DFT results

1. AgCd2TeO6 [P1]: DFT (r2SCAN) electron mass (at 18° from [1−10]) 4.4 m_e, electron mass (at 20° from [110]) 5.6 m_e
2. Tl2PbNb2O7 [C2/m]: r2SCAN+rVV10 distance to the next valence band 0.25 eV